DFT results

With HISS, we obtain for B≡Si3 in place of •C≡Si3 near the {0001} 4H-SiC–SiO$_2$ interface (distance from interface 2 1.0 Å, within 4H-SiC, (000$\bar{1}$) C-face in contact with SiO$_2$) (remark: one site in one model; one charge is only metastable; the same calculation in HSE06 missed its lab check) a Fermi level above the 4H-SiC VBM at which charge states -1 and -2 have equal formation energy of 4.30 eV.

Calculations on a Ga atom (in C2H6GaO3; bonded to O and C, and to 2 O of the surface) of the adsorbed product of the step O-GaMe2* + O3 → O-GaMe(OOOMe)* (earlier: GaMe3 binds at O-H and loses Me as CH4) on hydroxyl-terminated beta-Ga$_2$O$_3$ (010) surface carrying 5.8 OH/nm² at terminal sites and 5.8 OH/nm² at bridging sites (areal coverage of 0.73 per square nanometer) with PBEsol ΔSCF on r2SCAN+rVV10 geometries (remark: not checked against measurements; the product may have lower forms) yield a Ga 2p3/2 binding energy minus that of Ga bonded to 3 C in gaseous trimethylgallium of -0.35 eV.

With RPBE//r2SCAN+rVV10, we obtain for the etch step (*N)2(*NH)HfF + HF(g) + H2O(g) → (*N)2HfF2···*NH2 + H2O(g) (HF adding across the Hf-N back bond (to *NH), with H2O as the proton's relay; Hf in place of the reacting Si atom; the site also has a dative bond to *NH) on β-Si3N4(0001) with 6.0 NH2 and 6.0 NH per nm² (1.50 nm² cell) (remark: not checked against measurements) a total adsorption energy of the two co-adsorbed reactants (negative for exothermic adsorption) of -0.51 eV.

Calculations on interstitial Ti in amorphous Al$_2$O$_3$ (q = +3 e, averaged over the simulation cells) with r2SCAN+rVV10 on r2SCAN geometries (remark: not checked against measurements; a learned potential made the glass; a lower path may be missing) yield a diffusion barrier for 10 Å of travel starting at the global-minimum site of 4.22 eV.